Calculated properties

the reaction CHCHCHCH* → CHCHCCH* + H* on Si-terminated hexagonal MoSi2(10-11); RPBE//rev-vdW-DF2; energy barrier for the surface reaction from the adsorbed initial state: 0.85 eV
RhSi [P2$_1$3], jump of one matrix rhodium atom into an adjacent vacant rhodium site, hop length 2.89 Å, hop vector (-0.19, -0.31, 0.5) in units of the lattice vectors a, b, c; RPBE + a wind-force scattering model (remark: the same calculation in r2SCAN missed its lab check; may be far off, as the crystal has few carriers; its sign is often wrong in transition metals); K (= Z*$_w$·ρ, j ∥ jump direction, negative along the electron flow): -207 μΩ-cm
PtF$_2$* + H* → PtF* + HF* on the Si-terminated PtSi(011) surface (b < a < c); RPBE//rev-vdW-DF2 (remark: this method puts whole depositions too far uphill); reaction energy for separately adsorbed reactants and products: -0.54 eV
β-SiC, As at an interstitial site, net charge: +1, unpaired electrons: 2, free-carrier scattering omitted; HSE06 (partly with r²SCAN force constants) + T-matrix and Boltzmann transport (remark: the same calculation in r2SCAN missed its lab check on dopants that give free carriers; the defect's scattering is probably a little low; leaves out scattering by the defect's spin or reorientation; may not be converged in the phonon mesh; rough, as a distortion around the defect is nearly unstable); κ$_L$ at 300 K with 1 × 10¹⁷ defects/cm³: 534 W/(m K); κ$_{lat}$(300 K) at a defect concentration of 1×10¹⁸ cm⁻³: 487 W/(m K); κ$_{lat}$(300 K) at a defect concentration of 1×10¹⁹ cm⁻³: 338 W/(m K); lattice thermal conductivity (LTC) with 1 × 10^20 defects/cm^3 at T = 300 K: 150 W/(m K)
elementary step SiCl$_2$CH$_2$CHCH$_2$* → CH$_2$CHCH$_2$* + SiCl$_2$* on Si-terminated IrSi(011) (b < a < c setting); r²SCAN+rVV10//rev-vdW-DF2 (remark: the same calculation in rev-vdW-DF2 missed its lab check); energy barrier for the surface reaction from the adsorbed initial state: 0.86 eV
BuPO3H2 adsorbed on amorphous Si2N2O with 1.7 NH2, 3.4 OH and 3.4 NH per nm², coverage 0.85 × 10¹⁴ cm⁻², molecular state; r²SCAN+rVV10 (remark: one small patch, and a learned potential made the glass; the surface is metastable, as it has a lower form); net QTAIM charge of the adsorbate: -0.02 e; vacuum energy level shift on adsorption: -0.29 eV
quartz (SiO$_2$) [P3$_2$21], Al dopant on a Si site neighboring H at an interstitial site, charge -1, spin 1/2, about C1 symmetry, nucleus: H with 6 O at 2.24 to 2.48 Å, 1 Al at 2.44 Å and 1 Si at 2.53 Å, part of the defect and with the most spin; HSE06 (remark: this charge is never the stable one); smallest-magnitude principal value of the ¹H hyperfine tensor: 1429 MHz; median-magnitude eigenvalue of A(¹H): 1431 MHz; largest-magnitude principal value of the ¹H hyperfine tensor: 1437 MHz
c-Si, interstitial Ta (Ta$_\text{i}$) diffusion, path: the lowest for long-range travel, charge 0; r2SCAN (remark: a change of spin could lower the barrier; this method missed its lab check); lowest principal value of the elastic dipole difference, saddle point minus orientation-averaged ground state (positive = expansive): 4.3 eV; intermediate principal value of the saddle-point elastic dipole tensor relative to the orientation-averaged ground state (positive = expansive): 7.2 eV; largest principal value of the saddle-point elastic dipole tensor relative to the orientationally averaged ground-state dipole tensor (positive for lattice expansion): 14.1 eV
amorphous Ga2O3, O vacancy (charge +1; the missing O was bonded to 3 Ga; nearest metals Ga at 1.9 Å, Ga at 2.2 Å, Ga at 2.3 Å, Ga at 3.3 Å and Ga at 3.4 Å); LAK on r²SCAN geometries (remark: not checked against measurements; a learned potential made the glass; this form is never the stable one in HSE06); standard deviation of the complete electron paramagnetic resonance line shape from hyperfine coupling to indium, gallium and hydrogen nuclei: 128.0 mT; RMS field spread σ$_B$ of the whole In, Ga and H EPR hyperfine pattern about its center of gravity (largest single-nucleus contribution excluded): 2.7 mT; spin PR (fraction of the ~180-atom supercell): 0.022
t-phase HfO$_2$ (space group P42/nmc) with 12.5 cation% La and 12.5 cation% Nb, zero stress, one Hf$_{24}$La$_4$Nb$_4$O$_{64}$ special quasirandom structure (SQS); r²SCAN+rVV10; Bader charge of La (average): 2.16 e; Bader charge of Hf (average): 2.74 e; Bader charge of Nb (average): 2.83 e; Bader charge of O (average): -1.34 e
a-Si$_3$N$_4$ with 4.3 NH$_2$/nm² and 4.3 NH/nm², reaction N-H* + Ru(EtCp)(dmpd) → N-Ru(dmpd)* + EtCpH (Ru(EtCp)(dmpd) = (2,4-dimethylpentadienyl)(ethylcyclopentadienyl)ruthenium) at a full inhibitor layer of acetic acid (bound by AcOH + NH2* → C2H3O2* + NH3; 4.3 per nm²), 1.16 nm² surface unit cell; optB88-vdW//r²SCAN+rVV10 (remark: not checked against measurements; its edge-sharing tetrahedra may be unusually reactive; one patch of a glass that a learned potential made; the slab has a lower form); reaction energy from the separated reactants to the separated products: 1.96 eV
ZrCp(NMe2)3 adsorbed on bare cubic TaN(100), distorted, coverage 0.65 × 10¹⁴ cm⁻², molecular state; r²SCAN+rVV10 (remark: this method missed its lab check; the thin slab distorts; the surface is metastable, as it has a lower form); adsorption energy (negative if bound): -3.92 eV
subsurface F interstitial at the Si-terminated NiSi$_2$(111) surface, 2.0 F atoms/nm², lowest-energy site within 2.58 Å below the surface; rev-vdW-DF2; largest host-lattice atomic displacement u$_{max}$: 0.17 angstrom; lattice distortion energy of the host: 0.34 eV
MoBr/β-Mo$_2$N(001) (mixed Mo/N termination); r²SCAN+rVV10//rev-vdW-DF2 (remark: the same calculation in rev-vdW-DF2 missed its lab check); formation energy referenced to solid Mo and gas-phase HBr and H$_2$: -0.51 eV
SnF4(001), reaction Sn* + 4 F* + 3 Hhfac(g) → Sn vacancy + SnF(hfac)3(g) + 3 HF(g) at a top Sn atom (originally bonded to 6 F), 1.65 nm² cell; HSE06-D3(BJ)//r²SCAN+rVV10 (remark: r2SCAN+rVV10 missed its lab check on which materials etch); ΔE$_{rxn}$ per atom removed (overall reaction): 3.72 eV
non-polar orthorhombic (Pbcn) HfO2 with La on 6.25% of the cation sites and compensating vacancies on 1.56% of the O sites, stress-free, one quasi-random Hf30La2O63 cell; PBEsol (remark: not checked against measurements); smallest pseudocubic lattice constant: 4.963 angstrom; intermediate axis length of the pseudocubic unit cell: 5.216 angstrom; longest cell edge in the pseudocubic setting: 5.671 angstrom